Relaxed structures from a DFT study of S on C's site next to interstitial C in C (Fd-3m)

They can include metastable forms, forms that only their symmetry keeps from distorting, and reference structures, such as a clean host or a free molecule. Many lattices were held, and may come from another functional. Learned potentials proposed many of the starting structures, and made any amorphous part.

A supercell with the defect (216 C and 1 S atoms, charge +1, net moment 1 μB), relaxed in HSE06:
217
Lattice="0 0 10.6793 0 -10.6793 0 10.6793 0 0" pbc="T T T"
C 0.432 -10.225 0.434
C 4.008 -10.224 0.431
C 7.564 -10.235 0.442
C 2.219 -8.472 0.433
C 5.796 -8.465 0.441
C 9.341 -8.454 0.443
C 4.03 -6.751 0.376
C 0.437 -6.676 0.447
C 7.575 -6.677 0.442
C 5.806 -4.895 0.449
C 9.344 -4.891 0.443
C 2.142 -4.779 0.368
C 0.413 -3.079 0.435
C 7.568 -3.111 0.445
C 2.217 -1.276 0.399
C 5.788 -1.329 0.446
C 9.331 -1.325 0.438
C 3.991 -3.099 0.464
C 10.216 -9.352 1.331
C 3.114 -9.348 1.328
C 6.684 -9.347 1.333
C 1.3 -7.618 1.326
C 4.914 -7.591 1.338
C 8.459 -7.568 1.334
C 6.699 -5.798 1.339
C 10.232 -5.783 1.337
C 8.457 -4.002 1.335
C 1.3 -3.926 1.336
C 6.686 -2.213 1.338
C 10.211 -2.199 1.33
C 3.098 -2.118 1.278
C 1.319 -0.415 1.321
C 4.903 -0.421 1.325
C 8.449 -0.44 1.332
C 4.952 -3.989 1.37
S 3.077 -5.711 1.461
C 2.218 -10.223 2.221
C 5.796 -10.227 2.223
C 9.328 -10.23 2.225
C 0.414 -8.484 2.227
C 4.009 -8.475 2.226
C 7.584 -8.471 2.227
C 5.858 -6.737 2.237
C 9.341 -6.68 2.229
C 0.44 -4.9 2.24
C 7.576 -4.895 2.229
C 5.812 -3.085 2.245
C 9.343 -3.11 2.223
C 2.137 -2.869 2.153
C 0.397 -1.275 2.218
C 4.015 -1.28 2.209
C 7.571 -1.328 2.226
C 2.109 -6.829 2.318
C 4.33 -5.039 2.291
C 3.018 -4.734 2.89
C 3.071 -3.418 3.043
C 1.324 -9.353 3.12
C 4.905 -9.35 3.12
C 8.453 -9.353 3.118
C 6.716 -7.603 3.12
C 10.201 -7.597 3.124
C 8.46 -5.787 3.12
C 6.694 -4.001 3.127
C 10.235 -4.003 3.116
C 8.457 -2.223 3.117
C 1.269 -2.117 3.1
C 4.936 -2.147 3.115
C 3.113 -0.417 3.114
C 6.691 -0.429 3.117
C 10.208 -0.42 3.113
C 3.119 -7.625 3.15
C 1.238 -5.903 3.17
C 5.051 -5.894 3.176
C 0.43 -10.229 4.011
C 4.009 -10.227 4.012
C 7.573 -10.235 4.008
C 2.218 -8.487 4.033
C 5.804 -8.474 4.013
C 9.328 -8.471 4.011
C 0.379 -6.736 4.037
C 4.04 -6.733 4.037
C 7.579 -6.683 4.014
C 2.196 -5.129 4.039
C 5.828 -4.907 4.033
C 9.346 -4.896 4.011
C 0.458 -3.109 3.981
C 7.574 -3.112 4.011
C 4.025 -2.959 4.014
C 2.208 -1.284 4.011
C 5.811 -1.298 4.007
C 9.344 -1.334 4.004
C 3.116 -9.356 4.914
C 6.685 -9.353 4.903
C 10.224 -9.349 4.903
C 1.32 -7.596 4.919
C 4.915 -7.599 4.915
C 8.455 -7.571 4.905
C 3.123 -5.875 4.94
C 6.699 -5.788 4.92
C 10.219 -5.798 4.908
C 1.371 -4.028 4.853
C 4.872 -4.001 4.864
C 8.461 -4.005 4.9
C 3.12 -2.156 4.922
C 6.678 -2.22 4.893
C 10.242 -2.228 4.891
C 8.456 -0.45 4.898
C 1.326 -0.425 4.904
C 4.903 -0.429 4.903
C 2.221 -10.231 5.799
C 5.792 -10.233 5.793
C 9.341 -10.24 5.789
C 0.435 -8.469 5.8
C 4.012 -8.472 5.803
C 7.567 -8.458 5.792
C 2.227 -6.721 5.818
C 5.795 -6.682 5.795
C 9.338 -6.678 5.799
C 0.456 -4.903 5.773
C 3.995 -4.904 5.773
C 7.576 -4.896 5.797
C 2.243 -3.117 5.762
C 5.775 -3.112 5.772
C 9.351 -3.116 5.782
C 0.446 -1.335 5.782
C 4.005 -1.302 5.805
C 7.566 -1.338 5.787
C 4.9 -9.351 6.686
C 1.33 -9.348 6.685
C 8.454 -9.348 6.679
C 3.116 -7.587 6.695
C 6.679 -7.568 6.683
C 10.23 -7.568 6.682
C 1.339 -5.793 6.676
C 4.897 -5.786 6.671
C 8.456 -5.786 6.685
C 3.117 -4.007 6.663
C 6.67 -4.004 6.67
C 10.243 -4.007 6.666
C 1.338 -2.229 6.661
C 4.893 -2.22 6.672
C 8.456 -2.227 6.673
C 3.115 -0.433 6.687
C 6.677 -0.448 6.678
C 10.232 -0.448 6.674
C 0.441 -10.237 7.565
C 4.005 -10.235 7.571
C 7.565 -10.236 7.566
C 2.224 -8.462 7.574
C 5.788 -8.456 7.569
C 9.342 -8.456 7.568
C 0.443 -6.675 7.565
C 4.006 -6.676 7.566
C 7.566 -6.675 7.57
C 2.225 -4.893 7.558
C 5.784 -4.894 7.562
C 9.348 -4.895 7.561
C 0.447 -3.114 7.554
C 4.005 -3.113 7.557
C 7.561 -3.114 7.561
C 2.225 -1.333 7.556
C 5.786 -1.337 7.565
C 9.342 -1.336 7.562
C 3.114 -9.348 8.448
C 10.23 -5.783 8.45
C 1.334 -3.999 8.444
C 8.454 -4.003 8.448
C 3.115 -2.216 8.443
C 10.232 -2.223 8.446
C 1.331 -0.444 8.445
C 6.676 -9.346 8.456
C 10.231 -9.345 8.454
C 1.331 -7.563 8.454
C 4.897 -7.564 8.453
C 8.454 -7.565 8.457
C 3.115 -5.781 8.451
C 6.677 -5.783 8.453
C 4.895 -4.001 8.451
C 6.674 -2.225 8.454
C 4.897 -0.447 8.455
C 8.453 -0.445 8.453
C 2.223 -10.226 9.327
C 5.787 -10.236 9.342
C 9.34 -10.232 9.341
C 0.442 -8.452 9.341
C 4.004 -8.467 9.327
C 7.565 -8.455 9.344
C 2.224 -6.672 9.337
C 5.791 -6.673 9.34
C 9.344 -6.673 9.343
C 0.432 -4.886 9.331
C 4.003 -4.888 9.34
C 7.569 -4.894 9.341
C 2.22 -3.09 9.326
C 5.784 -3.115 9.347
C 9.338 -3.11 9.336
C 0.437 -1.327 9.332
C 4.004 -1.331 9.34
C 7.562 -1.334 9.342
C 1.327 -9.346 10.222
C 4.898 -9.344 10.226
C 8.452 -9.344 10.232
C 3.11 -7.593 10.205
C 6.679 -7.564 10.234
C 10.231 -7.564 10.231
C 1.314 -5.778 10.217
C 4.9 -5.783 10.227
C 8.458 -5.784 10.232
C 3.114 -3.966 10.211
C 6.682 -4.005 10.232
C 10.223 -3.993 10.228
C 1.326 -2.2 10.219
C 4.896 -2.223 10.241
C 8.45 -2.221 10.229
C 3.112 -0.418 10.207
C 6.675 -0.444 10.231
C 10.226 -0.44 10.227
